Task: estimate the r²SCAN+D3(BJ) result for Re4S4SeTe3 (#6).
Answer: mean Re-site bond distance (CN = 6) 2.544 Å

Task: estimate the rev-vdW-DF2 result for Re4S3Se4Te (Pm).
Answer: mean Re-site bond distance (CN = 6) 2.531 Å

Q: What does PBE+D3(BJ) give for Re2V2S7Se (#6)?
A: The mean Re-site bond distance (CN = 6) is 2.436 Å.

Q: What does rVV10 give for SnPt2ReS8 (#8)?
A: The mean Re-site bond distance (CN = 6) is 2.432 Å.